HSE06 on r2SCAN+rVV10 geometries gives GaN (wurtzite), Ca content 8.33% and Hf content 8.33% of cation sites ((0001)-oriented film at 0% epitaxial strain, biaxial, one Ga40Ca4Hf4N48 special quasirandom structure, uniform switching through the hexagonal layered (h-BN-type) phase) a computed band gap (at the transition state) of 2.71 eV.